Q: What does r2SCAN give for Fe diffusion by exchange with a vacancy in tetragonal iridium oxide (P4$_2$/mnm) (at an Ir lattice site with a paired Ir vacancy, rich limits bounded by the pure elements or by spontaneously forming vacancies, no competing compounds included) (remark: this method missed its lab check; a saddle isn't fully relaxed; a lower path may be missing; diffusion in real samples may be far faster)?
A: The activation energy of diffusion with equilibrium vacancies (Ir-rich) is 8.79 eV and the activation energy of diffusion with equilibrium vacancies (O-rich) is 5.93 eV.

Task: estimate the PBEsol on r²SCAN geometries result for Ga diffusion by exchange with a vacancy in hexagonal tantalum disilicide (P6$_2$22) (at a Si lattice site with a paired Si vacancy, rich limits bounded by the pure elements or by spontaneously forming vacancies, no competing compounds included) (remark: the same calculation in r2SCAN missed its lab check; diffusion in real samples may be far faster).
Answer: activation energy of diffusion with equilibrium vacancies (Ta-rich) 2.19 eV and activation energy of diffusion with equilibrium vacancies (Si-rich) 3.06 eV

Q: What does RPBE on r²SCAN geometries give for Ag diffusion by exchange with a vacancy in tetragonal TiTaN$_2$ (I4$_1$/amd) (ordered alloy, substitutional on the N site, paired with a N vacancy) (remark: the same calculation in r2SCAN missed its lab check; diffusion in real samples may be far faster)?
A: The activation energy of diffusion with equilibrium vacancies (against N2) is 3.57 eV.

Task: estimate the r2SCAN result for K diffusion by exchange with a vacancy in cubic OsAl (Pm$\bar{3}$m) (at an Os lattice site with a paired Os vacancy, rich limits bounded by the pure elements or by spontaneously forming vacancies, no competing compounds included) (remark: this method missed its lab check; an upper bound; diffusion in real samples may be far faster).
Answer: activation energy of diffusion with equilibrium vacancies (Os-rich) 3.87 eV and activation energy of diffusion with equilibrium vacancies (Al-rich) 2.99 eV

Task: estimate the optB86b-vdW on r²SCAN geometries result for Zr diffusion by exchange with a vacancy in orthorhombic dinickel silicide (Pnma) (Ni-substitutional, in a pair with V_Ni, axes chosen so that c > a > b, rich limits at Δμ$_i$ = 0 or zero vacancy formation energy, whichever is reached first, without other compounds) (remark: the same calculation in r2SCAN missed its lab check; an upper bound; diffusion in real samples may be far faster).
Answer: activation energy of diffusion with equilibrium vacancies (Ni-rich) 2.50 eV and activation energy of diffusion with equilibrium vacancies (Si-rich) 1.70 eV

Q: What does optB86b-vdW on r²SCAN geometries give for Cu diffusion by exchange with a vacancy in cubic rhodium aluminide (Pm$\bar{3}$m) (at an Al lattice site with a paired Al vacancy, rich limits bounded by the pure elements or by spontaneously forming vacancies, no competing compounds included) (remark: the same calculation in r2SCAN missed its lab check; diffusion in real samples may be far faster)?
A: The activation energy of diffusion with equilibrium vacancies (Rh-rich) is 2.37 eV and the activation energy of diffusion with equilibrium vacancies (Al-rich) is 4.10 eV.

Task: estimate the RPBE on r²SCAN geometries result for Ta diffusion by exchange with a vacancy in cubic RuTi (Pm$\bar{3}$m) (Ta on an Ru site next to an Ru vacancy, the lowest-energy complex having Ta shifted to Ti's site, μ limits set by elemental references or spontaneous vacancies, other phases excluded) (remark: the same calculation in r2SCAN missed its lab check; an upper bound; diffusion in real samples may be far faster).
Answer: activation energy of diffusion with equilibrium vacancies (Ru-rich) 6.40 eV and activation energy of diffusion with equilibrium vacancies (Ti-rich) 4.92 eV

Task: estimate the r2SCAN result for Sn diffusion by exchange with a vacancy in hexagonal molybdenum monocarbide (P$\bar{6}$m2) (at a Mo lattice site with a paired Mo vacancy, rich limits bounded by the pure elements or by spontaneously forming vacancies, no competing compounds included) (remark: this method missed its lab check; diffusion in real samples may be far faster).
Answer: activation energy of diffusion with equilibrium vacancies (Mo-rich) 8.58 eV and activation energy of diffusion with equilibrium vacancies (C-rich) 8.15 eV

Q: What does RPBE on r²SCAN geometries give for La diffusion by exchange with a vacancy in cubic tantalum carbide (Fm$\bar{3}$m) (at a Ta lattice site with a paired Ta vacancy, rich limits bounded by the pure elements or by spontaneously forming vacancies, no competing compounds included) (remark: the same calculation in r2SCAN missed its lab check; diffusion in real samples may be far faster)?
A: The activation energy of diffusion with equilibrium vacancies (Ta-rich) is 7.25 eV and the activation energy of diffusion with equilibrium vacancies (C-rich) is 6.83 eV.

Task: estimate the RPBE on r²SCAN geometries result for Hf diffusion by exchange with a vacancy in orthorhombic dimolybdenum carbide (Pbcn) (on the Mo site, paired with a V_Mo, axes a < c < b, rich limits from the pure elements or spontaneous vacancy formation, competing phases ignored) (remark: the same calculation in r2SCAN missed its lab check; diffusion in real samples may be far faster).
Answer: activation energy of diffusion with equilibrium vacancies (Mo-rich) 5.02 eV and activation energy of diffusion with equilibrium vacancies (C-rich) 4.75 eV

Q: What does RPBE on r²SCAN geometries give for Hf diffusion by exchange with a vacancy in tetragonal Ru$_2$Al$_3$ (I4/mmm) (Hf on an Ru site next to an Ru vacancy, the lowest-energy complex having Hf shifted to Al's site, μ limits set by elemental references or spontaneous vacancies, other phases excluded) (remark: the same calculation in r2SCAN missed its lab check; an upper bound; diffusion in real samples may be far faster)?
A: The activation energy of diffusion with equilibrium vacancies (Ru-rich) is 4.97 eV and the activation energy of diffusion with equilibrium vacancies (Al-rich) is 3.28 eV.

Q: What does r2SCAN give for Ir diffusion by exchange with a vacancy in hexagonal vanadium nitride (P$\bar{6}$m2) (at a V lattice site with a paired V vacancy, rich limits bounded by the pure elements or by spontaneously forming vacancies, no competing compounds included) (remark: this method missed its lab check; diffusion in real samples may be far faster)?
A: The activation energy of diffusion with equilibrium vacancies (V-rich) is 6.79 eV and the activation energy of diffusion with equilibrium vacancies (N-rich) is 4.08 eV.

Task: estimate the PBEsol on r²SCAN geometries result for Be migration by the vacancy mechanism in PtAl2 (Fm-3m) (on Al's site, paired with a vacancy of Al, rich limits set by the pure elements or spontaneous vacancies, ignoring other compounds) (remark: the same calculation in r2SCAN missed its lab check; diffusion in real samples may be far faster).
Answer: activation energy of diffusion with equilibrium vacancies (Pt-rich) 2.07 eV and activation energy of diffusion with equilibrium vacancies (Al-rich) 3.37 eV

Task: estimate the RPBE on r²SCAN geometries result for Cd diffusion by exchange with a vacancy in cubic gold (Fm$\bar{3}$m) (occupying the Au lattice site, associated with a missing Au atom) (remark: the same calculation in r2SCAN missed its lab check on differences between solutes).
Answer: activation energy of diffusion with equilibrium vacancies 0.69 eV and activation energy of diffusion at a fixed vacancy concentration 0.41 eV

Q: What does RPBE on r²SCAN geometries give for Cd diffusion by exchange with a vacancy in hexagonal niobium nitride (P$\bar{6}$m2) (at a Nb lattice site with a paired Nb vacancy, rich limits bounded by the pure elements or by spontaneously forming vacancies, no competing compounds included) (remark: the same calculation in r2SCAN missed its lab check; diffusion in real samples may be far faster)?
A: The activation energy of diffusion with equilibrium vacancies (Nb-rich) is 5.45 eV and the activation energy of diffusion with equilibrium vacancies (N-rich) is 3.54 eV.

Q: What does r2SCAN give for In diffusion by exchange with a vacancy in hexagonal zirconium (P6$_3$/mmc) (occupying the Zr lattice site, associated with a missing Zr atom) (remark: this method missed its lab check on differences between solutes)?
A: The activation energy of diffusion with equilibrium vacancies is 3.08 eV and the activation energy of diffusion at a fixed vacancy concentration is 0.78 eV.